TiAl (space group R-3m), (10-11) surface plane, 10.0 Å thick film; DFT-PBEsol; WF: 4.2 eV
Rb2PdSSe (space group Imm2), (100) surface plane, 5.6 Å thick film; DFT-r2SCAN; WF: 3.0 eV